Si(100)-(2×1) with two Cl atoms per dimer, one at each end, C atom (in C4H11N; bonded to 3 C and N) of reacted tBuNH2 (bonded to the surface, from which Cl came loose), coverage 0.85 per nm² by r2SCAN+rVV10 (remark: other products may be lower) → d_min(C–C) 1.51 Å, length of the longest carbon–carbon bond 1.53 Å, length of the C–N bond 1.54 Å, height relative to the topmost heavy atom of the surface before adsorption 1.2 Å